Calculated properties

[GGA-PBEsol] Cd2SSe (I41/amd), (110) surface, 5.9 Å film: mean density of states in a window of roughly ±0.2 eV centred on EF = 0.374 states/eV per atom
[HSEsol] Hf2Rh2In (P4/mbm), (100) surface, 11.3 Å film (remark: doubtful): mean density of states in a window of roughly ±0.2 eV centred on EF = 0.376 states/eV per atom